Si(100)-(2×1), with one H on each dimer atom, reaction Si-H* + SiH4 → Si-SiH3* + H2, 1.18 nm² cell
functional: optB88-vdW//r2SCAN+rVV10
remark: r2SCAN+rVV10 missed its lab check on barriers
activation barrier relative to the adsorbed state: 2.57 eV
transition-state energy referenced to the reactants at infinite separation: 2.30 eV

amorphous SiO₂ with 4.1×10¹⁴ OH/cm², reaction O-SiH3* + H2O → O-SiH2(OH)* + H2 (co-reactant's ligand exchange; following O-H* + SiH3(NiPr2) → O-SiH3* + HNiPr2; the grafted Si is bonded to one O of the surface), 1.45 nm² cell
functional: RPBE//r2SCAN+rVV10
remark: r2SCAN+rVV10 missed its lab check on barriers; one patch of a glass that a learned potential made
E_a from the adsorbed state: 1.46 eV
apparent barrier referenced to separated reactants: 1.13 eV
backward barrier from the adsorbed products: 2.14 eV